First-principles data

Crystal, Symmetry, Case, Functional, Result
tondiite (Cu3Mg(OH)6Cl2), -, temperature: 300, HSE06 hybrid DFT, "relative contribution of four-phonon processes to the scattering of heat-carrying modes at 300 K, from the Boltzmann transport equation with HSE06 16.2 %; cutoff MFP giving half of the total lattice thermal conductivity at 300 K by the BTE with the HSE06 hybrid functional 32.7 nm; HSE06 isotope effect P = κ_pure/κ_nat − 1 on the lattice thermal conductivity at 300 K 1.7 %"
MgNi2F6, No. 136, temperature: 300, HSE06 hybrid DFT, "relative contribution of four-phonon processes to the scattering of heat-carrying modes at 300 K, from the Boltzmann transport equation with HSE06 6.2 %; cutoff MFP giving half of the total lattice thermal conductivity at 300 K by the BTE with the HSE06 hybrid functional 27.8 nm"
NiMnSb2O6, No. 15, temperature: 300, HSE06 hybrid DFT, "relative contribution of four-phonon processes to the scattering of heat-carrying modes at 300 K, from the Boltzmann transport equation with HSE06 4.8 %; cutoff MFP giving half of the total lattice thermal conductivity at 300 K by the BTE with the HSE06 hybrid functional 28.9 nm"